{"formula": "GaRhHf(10-10) slab", "sg": "#189", "case": "18.8 Å slab", "xc": "GGA-PBE", "electronic DOS in a window of about ±0.2 eV centered on the Fermi energy [states/eV per atom]": 0.632}
{"formula": "C54 titanium digermanide(100) slab", "case": "6.3 Å slab", "xc": "GGA-PBEsol", "electronic DOS in a window of about ±0.2 eV centered on the Fermi energy [states/eV per atom]": 0.857}
{"formula": "Ni2MgSn", "sg": "Fm-3m", "case": "(110) surface, 10.8 Å film", "xc": "GGA-PBEsol", "electronic DOS in a window of about ±0.2 eV centered on the Fermi energy [states/eV per atom]": 0.553}
{"formula": "SnPd", "case": "thin (010)-oriented layer, approximately 8 Å thick, with Ag on the outermost Pd sites", "xc": "GGA-PBE", "electronic DOS in a window of about ±0.2 eV centered on the Fermi energy [states/eV per atom]": 0.426}
{"formula": "ThCr2Si2-type Zn2BaP2", "xc": "optB86b-vdW", "electronic DOS in a window of about ±0.2 eV centered on the Fermi energy [states/eV per atom]": 0.039}
{"formula": "ordered PtGe0.5Si0.5(010) slab", "sg": "#11", "case": "7.3 Å slab", "xc": "BLYP", "electronic DOS in a window of about ±0.2 eV centered on the Fermi energy [states/eV per atom]": 0.409}
{"formula": "NiLaSi2(001) slab", "sg": "#63", "case": "6.1 Å slab", "xc": "LDA", "electronic DOS in a window of about ±0.2 eV centered on the Fermi energy [states/eV per atom]": 0.761}
{"formula": "rock-salt tin antimonide", "xc": "GGA-PBEsol", "electronic DOS in a window of about ±0.2 eV centered on the Fermi energy [states/eV per atom]": 0.443, "average band velocity magnitude at EF [10⁵ m/s]": 13.60}
{"formula": "TiTa2NbO8", "sg": "Imm2", "case": "(010) surface, 6.9 Å film", "xc": "r²SCAN", "electronic DOS in a window of about ±0.2 eV centered on the Fermi energy [states/eV per atom]": 0.248, "spin polarization near the Fermi level [%]": 10.94}
{"formula": "AuGa2", "case": "(111) film, about 14 Å thick, with In for the outermost Ga", "xc": "GGA-PBEsol", "electronic DOS in a window of about ±0.2 eV centered on the Fermi energy [states/eV per atom]": 0.401}
{"formula": "NbTa2C3", "sg": "#164", "xc": "LDA", "electronic DOS in a window of about ±0.2 eV centered on the Fermi energy [states/eV per atom]": 0.315}
{"formula": "LiInO(110) slab", "sg": "#123", "case": "10.4 Å slab", "xc": "GGA-PBEsol", "electronic DOS in a window of about ±0.2 eV centered on the Fermi energy [states/eV per atom]": 0.172}
{"formula": "SnInAu", "sg": "#107", "xc": "GGA-PBE", "electronic DOS in a window of about ±0.2 eV centered on the Fermi energy [states/eV per atom]": 0.532, "average band velocity magnitude at EF [10⁵ m/s]": 9.455}
{"formula": "WC-type molybdenum mononitride(11-20) slab", "case": "5.7 Å slab", "xc": "r²SCAN", "electronic DOS in a window of about ±0.2 eV centered on the Fermi energy [states/eV per atom]": 0.374}
{"formula": "PdNiGeSi", "sg": "Pmc21", "xc": "GGA-PBEsol", "electronic DOS in a window of about ±0.2 eV centered on the Fermi energy [states/eV per atom]": 0.264, "G_Hill [GPa]": 73.87, "Young's modulus (Voigt–Reuss–Hill average) [GPa]": 192.7, "νH": 0.304, "longitudinal wave velocity of the polycrystalline aggregate [km/s]": 5.727, "speed of sound (shear waves, polycrystal) [km/s]": 3.039}
{"formula": "NiRu3", "sg": "#47", "xc": "GGA-PBE", "electronic DOS in a window of about ±0.2 eV centered on the Fermi energy [states/eV per atom]": 1.202, "average band velocity magnitude at EF [10⁵ m/s]": 3.804}
{"formula": "Sn2AuSb2", "sg": "#41", "xc": "GGA-PBE", "remark": "doubtful", "electronic DOS in a window of about ±0.2 eV centered on the Fermi energy [states/eV per atom]": 0.475}
{"formula": "TaC", "sg": "F-43m", "case": "(110) surface, 5.1 Å film", "xc": "WC", "remark": "doubtful", "electronic DOS in a window of about ±0.2 eV centered on the Fermi energy [states/eV per atom]": 0.274}
{"formula": "Ni2FeMn(110) slab", "sg": "#123", "case": "5.6 Å slab", "xc": "GGA-PBE", "electronic DOS in a window of about ±0.2 eV centered on the Fermi energy [states/eV per atom]": 0.867, "spin polarization near the Fermi level [%]": -53.48, "highest spin moment of any atom [μB]": 3.890}
{"formula": "NbWSe4", "sg": "C2/m", "case": "sheet, 2 layers", "xc": "PBE+D3(BJ)", "electronic DOS in a window of about ±0.2 eV centered on the Fermi energy [states/eV per atom]": 0.549}
{"formula": "fluorite-type cobalt disilicide(111) slab", "case": "6.2 Å slab", "xc": "LDA", "electronic DOS in a window of about ±0.2 eV centered on the Fermi energy [states/eV per atom]": 0.548}
{"formula": "1H-AlCaSi(11-20) slab", "case": "6.3 Å slab", "xc": "r²SCAN", "electronic DOS in a window of about ±0.2 eV centered on the Fermi energy [states/eV per atom]": 0.488}
{"formula": "HfZr2Ni3Al3", "sg": "Amm2", "case": "(010) surface, 17.8 Å film", "xc": "GGA-PBE", "electronic DOS in a window of about ±0.2 eV centered on the Fermi energy [states/eV per atom]": 0.628}
{"formula": "IrPt(11-20) slab", "sg": "#166", "case": "6.9 Å slab", "xc": "GGA-PBEsol", "electronic DOS in a window of about ±0.2 eV centered on the Fermi energy [states/eV per atom]": 1.651}